Computed values

| formula | space group | system | method | remark | result |
|---|---|---|---|---|---|
| TaNbPt2S6Se2 | Cm | -3% biaxial strain in the (001) plane | rVV10 | - | density of states within about 0.4 eV of the Fermi level 0.395 states/eV per atom; energy relative to the unstrained cell 12.82 meV/atom; mean in-plane stress, positive in tension -3.509 GPa |
| Al6Ga2GdLa | Amm2 | - | HISS | - | density of states within about 0.4 eV of the Fermi level 0.392 states/eV per atom; spin polarisation near the Fermi level 0.47 %; largest spin moment on one atom 7.206 μB; energy of mixing from LaGaAl3 and GdGaAl3 in the I4mm structure 2.538 meV/atom |
| Pd10ZnCd | C2/m | - | DFT-r2SCAN | - | density of states within about 0.4 eV of the Fermi level 1.094 states/eV per atom |
| N3V2Zr | P4/nmm | - | DFT-HSE06 | - | density of states within about 0.4 eV of the Fermi level 0.403 states/eV per atom |
| CuV5 | P2/m | - | DFT-PBEsol | - | density of states within about 0.4 eV of the Fermi level 1.185 states/eV per atom; highest zone-centre vibration of the computed cell 295.5 cm⁻¹ |
| GeO8W3 | Immm | - | DFT-PBEsol | - | density of states within about 0.4 eV of the Fermi level 0.342 states/eV per atom; shear modulus (Hill average) 101.2 GPa; Young's modulus (Hill average) 268.8 GPa; highest zone-centre vibration of the computed cell 798.4 cm⁻¹; Poisson's ratio (Hill average) 0.328; longitudinal speed of sound in a polycrystal 6.379 km/s |
| In2ZnZr3 | P4/mmm | - | r²SCAN+SOC | - | density of states within about 0.4 eV of the Fermi level 0.680 states/eV per atom |
| MoWGe4 | Cmmm | - | MS-B86bl | - | density of states within about 0.4 eV of the Fermi level 0.250 states/eV per atom |
| N6Ta2TiV3 | P3m1 | - | WC | - | density of states within about 0.4 eV of the Fermi level 0.350 states/eV per atom |
| AlNbV | Imma | - | BEEF-vdW | - | density of states within about 0.4 eV of the Fermi level 0.925 states/eV per atom |
| O2SZr3 | P6_3/mmc | - | DFT (LDA) | - | density of states within about 0.4 eV of the Fermi level 0.509 states/eV per atom |
| NiSn2 | Fm-3m | - | DFT-HSE06 | doubtful | density of states within about 0.4 eV of the Fermi level 0.274 states/eV per atom |
| Bi3La3Se2TeY3 | Cm | - | DFT-r2SCAN | - | density of states within about 0.4 eV of the Fermi level 0.457 states/eV per atom; highest zone-centre vibration of the computed cell 163.0 cm⁻¹; energy of mixing from LaYBiTe and LaYBiSe in the R3m structure 7.899 meV/atom |
| AsCu3S4 | P-43m | - | r²SCAN+D4 | - | density of states within about 0.4 eV of the Fermi level 0.325 states/eV per atom |
| Fe3Mn5 | R32 | - | DFT-r2SCAN | doubtful | density of states within about 0.4 eV of the Fermi level 0.742 states/eV per atom; spin polarisation near the Fermi level -19.10 %; highest zone-centre vibration of the computed cell 365.7 cm⁻¹; largest spin moment on one atom 3.592 μB |
| HfMgNi2 | Cmmm | - | DFT-r2SCAN | - | density of states within about 0.4 eV of the Fermi level 0.604 states/eV per atom; highest zone-centre vibration of the computed cell 284.1 cm⁻¹ |